Crystal, Space group, Theory, Result
cubic Cu3KTe3, Pm-3n, r²SCAN+rVV10, theoretical density 5.44 g/cm3; formation energy ΔE_cp relative to the most competing phases 51 meV/atom; E_coh 3.30 eV atom⁻¹; density of states at the Fermi level 0.56 per eV per atom
orthorhombic ThGe2, Cmcm, r2SCAN, hyperbolic window width ΔE 0.00 eV; C* (CIE L*C*h) 1; L* value 77; CIELAB red–green component 0.00; b* 1; minimum plasma energy over polarizations 2.00 eV
orthorhombic ZrSc, Pmma, r²SCAN+rVV10, current spin polarization P (majority minus minority) 0.0 %; rms Fermi velocity 2.60 10⁵ m/s; minimum directional plasma frequency 2.85 eV; ρ × λ 14.0 10⁻¹⁶ Ω m²; product of bulk resistivity and mean free path along the most favourable axis 10.2 10⁻¹⁶ Ω m²; ρ × λ (worst-case axis) 20.6 10⁻¹⁶ Ω m²
orthorhombic Ni2LuCaGe4, Amm2, r2SCAN, fraction of incident solar radiation absorbed by a flat surface 46 %; plasmonic quality factor −ε_1/ε_2 at 633 nm 0.00; 633 nm reflectivity 42 %; visible light transmittance of a film 10 nm thick 32 %; difference in reflectivity between polarization directions at a wavelength of 633 nm 1 points; imaginary part of the interband dielectric function averaged over 800–2500 nm 24.8
Na3LuTiO5, P1, HSE06, theoretical lowest direct bandgap 5.04 eV; theoretical density 5.17 g/cm3; formation energy ΔE_cp relative to the most competing phases 34 meV/atom
monoclinic LiPO3, Cc, r²SCAN+rVV10, theoretical lowest direct bandgap 6.38 eV
tetragonal Ga2Pt2Y, I4/mmm, r2SCAN, atomic volume 18.6 Å3/atom
PtCu, P63/mmc, "phonons alone in PBEsol, at 300 K", electron mean free path λ (300 K) 21.8 nm
cubic In2RuLi, Fm-3m, PBE, theoretical bandgap energy 0.00 eV
orthorhombic CdHgPt, Pmmm, linear response in r²SCAN, electron-phonon coupling constant λ (r2SCAN) 0.33
monoclinic GaScCl4, P2/c, r²SCAN+D4, atomic volume 26.9 Å3/atom
monoclinic Ga2HgTe2Br4, P2/m, r²SCAN+rVV10, atomic volume 33.2 Å3/atom